DFT results

1. clean Cu(111), full inhibitor layer of octylphosphonic acid (bound by OctPO3H2 → PC8H18O3* + ½ H2), lateral cell area 1.48 nm², 5.4 molecules per square nanometre: optB88-vdW//r²SCAN+rVV10 (remark: r2SCAN+rVV10 missed its lab check on layers' densities and losses) layer-averaged reaction energy per molecule -2.07 eV, reaction energy of re-inserting the least stable molecule into the layer -1.97 eV
2. disordered RuO₂ layer on Ru(0001), with 3.8 OH per nm² (a model of ruthenium's native oxide), full inhibitor layer of (dimethylamino)trimethylsilane (bound by SiMe3(NMe2) + H* → SiC3H9* + C2H7N), lateral cell area 1.57 nm², 2.5 molecules per square nanometre: RPBE//r²SCAN+rVV10 (remark: r2SCAN+rVV10 missed its lab check on layers' densities and losses; its electronic state is in doubt; one patch of a glass that a learned potential made) layer-averaged reaction energy per molecule -0.06 eV, reaction energy of re-inserting the least stable molecule into the layer 0.23 eV
3. a-Al₂O₃ with a surface OH coverage of 7.2 per nm², full inhibitor layer of butanal (bound by butanal → C4H8O*), lateral cell area 1.11 nm², 4.5 molecules per square nanometre: rev-vdW-DF2//r²SCAN+rVV10 (remark: r2SCAN+rVV10 missed its lab check on layers' densities and losses; one patch of a glass that a learned potential made; the slab has a lower form; this layer may not form) layer-averaged reaction energy per molecule -0.70 eV, reaction energy of re-inserting the least stable molecule into the layer -1.05 eV
4. amorphous TiO2 with 4.1 OH per nm², full inhibitor layer of ethanol (bound by EtOH + OH* → C2H5O* + H2O), 1.46 nm² cell, 4.1 molecules per nm²: ωB97M-V//r²SCAN+rVV10 (remark: r2SCAN+rVV10 missed its lab check on layers' densities and losses; one patch of a glass that a learned potential made; sensitive to the site) layer-averaged reaction energy per molecule -0.15 eV, reaction energy of re-inserting the least stable molecule into the layer 0.03 eV
5. bare TiN(100) surface, full inhibitor layer of pyrrole (bound by pyrrole → C4H4N* + ½ H2), lateral cell area 1.78 nm², 3.9 molecules per square nanometre: rev-vdW-DF2//r²SCAN+rVV10 (remark: r2SCAN+rVV10 missed its lab check on layers' densities and losses) layer-averaged reaction energy per molecule -0.91 eV, reaction energy of re-inserting the least stable molecule into the layer -0.85 eV
6. a-HfO₂ with a surface OH coverage of 6.7 per nm², full inhibitor layer of diethyl sulfide (bound by Et2S → Et2S*), lateral cell area 1.19 nm², 2.5 molecules per square nanometre: HSE06-D3(BJ)//r²SCAN+rVV10 (remark: r2SCAN+rVV10 missed its lab check on layers' densities and losses; one patch of a glass that a learned potential made; this layer may not form) layer-averaged reaction energy per molecule -1.00 eV, reaction energy of re-inserting the least stable molecule into the layer -0.86 eV
7. bare Mo(110), full inhibitor layer of chlorotrimethylsilane (bound by SiMe3Cl → SiC3H9* + Cl*), 1.54 nm² cell, 2.0 molecules per nm²: rev-vdW-DF2//r²SCAN+rVV10 (remark: r2SCAN+rVV10 missed its lab check on layers' densities and losses; its electronic state is in doubt) layer-averaged reaction energy per molecule -2.38 eV, reaction energy of re-inserting the least stable molecule into the layer -2.38 eV
8. clean Ru(0001), full inhibitor layer of diethyl sulfide (bound by Et2S → C2H5S* + C2H5*), lateral cell area 1.57 nm², 2.5 molecules per square nanometre: rev-vdW-DF2//r²SCAN+rVV10 (remark: r2SCAN+rVV10 missed its lab check on layers' densities and losses; this form may be reached only by further steps) layer-averaged reaction energy per molecule -2.60 eV, reaction energy of re-inserting the least stable molecule into the layer -2.46 eV
9. clean W(110), full inhibitor layer of butyltrihydroxysilane (bound by Si(nBu)(OH)3 → SiC4H11O3* + ½ H2), lateral cell area 1.48 nm², 5.4 molecules per square nanometre: optB88-vdW//r²SCAN+rVV10 (remark: r2SCAN+rVV10 missed its lab check on layers' densities and losses; its electronic state is in doubt) layer-averaged reaction energy per molecule -2.64 eV, reaction energy of re-inserting the least stable molecule into the layer -2.56 eV
10. a-SiO₂ with a surface OH coverage of 4.1 per nm², full inhibitor layer of chlorotrimethylsilane (bound by SiMe3Cl + H* → SiC3H9* + HCl), lateral cell area 1.45 nm², 2.8 molecules per square nanometre: HSE06-D3(BJ)//r²SCAN+rVV10 (remark: r2SCAN+rVV10 missed its lab check on layers' densities and losses; one patch of a glass that a learned potential made; the slab has a lower form; this layer may not form) layer-averaged reaction energy per molecule -0.24 eV, reaction energy of re-inserting the least stable molecule into the layer 0.03 eV
11. 2×1-reconstructed Si(100) with both atoms of each dimer terminated by one Cl apiece, full inhibitor layer of butanethiol (bound by BuSH + Cl* → C4H9S* + HCl), lateral cell area 1.18 nm², 6.8 molecules per square nanometre: r²SCAN+rVV10 (remark: this method missed its lab check on layers' densities and losses; the full layer is unfavourable at 200 °C and 100 Pa; this layer may not form) layer-averaged reaction energy per molecule 0.16 eV, reaction energy of re-inserting the least stable molecule into the layer 0.07 eV
12. clean Pt(111), full inhibitor layer of (dimethylamino)trimethylsilane (bound by SiMe3(NMe2) → SiC5H14N* + ½ H2), lateral cell area 1.67 nm², 1.8 molecules per square nanometre: rev-vdW-DF2//r²SCAN+rVV10 (remark: r2SCAN+rVV10 missed its lab check on layers' densities and losses) layer-averaged reaction energy per molecule -1.02 eV, reaction energy of re-inserting the least stable molecule into the layer -0.88 eV